DFT results

Q: What does PET-OMat-S (machine-learned potential) give for Cd2ZnV (space group P4/mmm)?
A: The formation energy from the elements is 0.2 eV/atom.

Task: estimate the DFT (PBEsol) result for ordered Ba0.5Sr0.5Ag2Pd (space group Amm2) (1 + 1 superlattice).
Answer: mean density of states in a window of roughly ±0.4 eV centred on E_F 0.372 states/eV per atom

Q: What does r2SCAN meta-GGA give for Al2IrCoBe8 (space group P-4m2) (2 + 2 superlattice)?
A: The strong-absorption edge at α = 10 × 10⁴ cm⁻¹ is 1.089 eV, the reflectance at 589 nm is 47.99 %, the index of refraction at 589 nm is 4.719, the optical constant k at λ = 589 nm is 1.894, the index of refraction at 193 nm is 2.085 and the optical constant k at λ = 193 nm is 2.625.

Task: estimate the HSE06 hybrid DFT result for PtNiCo6 (space group P4/mmm) (2 + 2 superlattice) (remark: doubtful: it includes the strain energy of another functional's geometry).
Answer: formation energy from the elements -0.1 eV/atom